DFT results

## ordered LaZn2In0.75Ga0.25 (Fmm2, #42)
DFT-PBEsol results
formation energy: -0.4 eV per atom

## Ba2AuSb (P4/mmm, #123)
DFT-PBEsol results
bulk modulus: 36 GPa

## SrAgO2 (1 1 0) (C2/m, #12), 20.0 Å thick film
DFT (r2SCAN) results
mean distance to the nearest neighbour: 2.151 Å
distance between the film's outermost nuclei: 19.19 Å
shortest distance between two atoms: 1.957 Å

## hexagonal YH3O3 (0001) (P63/m, #176), 5.2 Å thick film
vdW-DF-cx results
remark: doubtful: it includes the strain energy of another functional's geometry
surface energy: 1.0 J/m²

## NaO (Cmce, #64)
hybrid DFT (HSE06) results
computed band gap: 4.4 eV

## Pd2P (1 1 1) (Fm-3m, #225), 16.3 Å thick film
hybrid DFT (HSE06) results
computed band gap: 0.0 eV

## GaSF, neutral gallium vacancy in a sheet, 48 atoms per supercell, pure elements as reference
hybrid DFT (HSE06) results
formation energy: 6.7 eV

## ordered CrW0.5Mo0.5N2 (11-20) (P-6m2, #187), 4.2 Å thick film
HSEsol results
computed band gap: 0.0 eV

## L10 TaIr (1 1 0), 10.1 Å thick film
r2SCAN+SOC results
work function: 4.7 eV

## Sc3InS6 (R3, #146), arsenic-for-sulfur substitution (site 2 of 2), 1/24 substitution
r2SCAN+D3(BJ) results
net spin moment of the cell: 1 μB
largest spin moment on one atom: 0.446 μB

## Zr2TaWC4 (P2/m), Nb substituting for Ta, 1 in 4
r2SCAN+SOC results
remark: doubtful: it includes the strain energy of another functional's geometry
substitution energy: 0.1 eV

## In2Se (0001) (P63/mmc, #194), 16.9 Å thick film
DFT (LDA) results
remark: doubtful: it includes the strain energy of another functional's geometry
surface energy: 0.4 J/m²

## ordered TiPtGe0.75Si0.25 (R3m, #160), neutral germanium vacancy (site 3 of 3), 36 atoms per supercell, pure elements as reference
PET-OMat-S (machine-learned potential) results
formation energy: 3.4 eV

## ScPdAg (1 0 0) (I4mm, #107), 8.5 Å thick film
hybrid DFT (HSE06) results
remark: doubtful
density of states within about 0.2 eV of the Fermi level: 0.375 states/eV per atom

## BaAuNiSn2 (1 0 0) (P4/nmm, #129), 4.7 Å thick film
DFT-PBEsol results
remark: doubtful
density of states within about 0.2 eV of the Fermi level: 0.494 states/eV per atom

## CaY2HfP4 (P2/m, #10), neutral hafnium antisite on the yttrium site (site 1 of 2), 32 atoms per supercell, pure elements as reference
hybrid DFT (HSE06) results
remark: doubtful: it includes the strain energy of another functional's geometry
formation energy: 1.3 eV

## Ag5Al, (10-10) film, approximately 9 Å in thickness, {11-20}-oriented in the parent hexagonal frame, gold in place of the outermost silver
DFT (r2SCAN) results
work function: 4.9 eV

## CaScSe2 (P4/nmm)
vdW-DF3-opt2 results
remark: doubtful: it includes the strain energy of another functional's geometry
formation energy: -1.9 eV per atom

## VMoFe2 (1 1 0) (P4/mmm, #123), 3.9 Å thick film
BLYP+SOC results
remark: doubtful: it includes the strain energy of another functional's geometry
surface energy: 1.9 J/m²

## CdHgZnS3 (1 0 0) (P21, #4), 12.0 Å thick film
BEEF-vdW results
ionization potential: 6.1 eV

## ZrInSeS (11-20) (R3m, #160), 7.2 Å thick film
DFT (r2SCAN) results
work function: 4.1 eV

## ordered BaPd3Ga0.5Al0.5 (R-3, #148)
DFT-PBEsol results
formation energy: -0.6 eV per atom

## W6PtNi (P4/mmm)
DFT-PBEsol results
density of states within about 0.4 eV of the Fermi level: 0.795 states/eV per atom

## ZrW2O8 (P-3m1, #164)
SevenNet-l3i5+D3(BJ) (machine-learned potential) results
remark: doubtful: the cell is unstable against strain in DFT
elastic constant C11: 76.19 GPa
elastic constant C12: 89.94 GPa
elastic constant C13: 23.85 GPa
elastic constant C33: 19.35 GPa
elastic constant C44: -5.79 GPa

## Hf4PdCu (P4/mmm), neutral H interstitial, 54-atom cell, from the pure elements
MS-PBEl results
remark: doubtful: it includes the strain energy of another functional's geometry
formation energy: -0.5 eV

## AlB2-type YB2, titanium-for-yttrium substitution, 1/8 substitution
MACE-MPA-0 (machine-learned potential) results
substitution energy: -0.4 eV

## CoIn8 (P-62m), (10-10) surface, 13.5 Å film
hybrid DFT (HSE06) results
work function: 4.0 eV

## Fe2Pt2Pd5 (C2/m, #12)
DFT (r2SCAN) results
volume: 15 Å³ per atom

## ordered Hf2BiSb0.5P0.5 (P-3m1, #164)
MACE-MPA-0 (machine-learned potential) results
elastic constant C44: 91.86 GPa
Poisson's ratio (Hill average): 0.305

## PtPdNi2 (11-20) (R-3m, #166), 5.3 Å thick film
DFT (r2SCAN) results
surface energy: 2.0 J/m²

## RbSnInCl6 (11-20) (P312, #149), 7.0 Å thick film
r2SCAN+D3(BJ)+SOC results
remark: doubtful: it includes the strain energy of another functional's geometry
surface energy: 0.1 J/m²

## NbWAlC (P-3m1, #164), neutral aluminum antisite on the carbon site (next to 6 W), simulation box of 32 atoms
optB88-vdW results
density of states within about 0.4 eV of the Fermi level: 0.397 states/eV per atom